With HSEsol, we obtain for TiOs2Sn (Fm-3m) a volume of 15 Å³/atom. With LDA, we obtain for TaGeSi (No. 123) (remark: doubtful: it includes the strain energy of another functional's geometry) a formation energy from the elements of -0.4 eV atom⁻¹.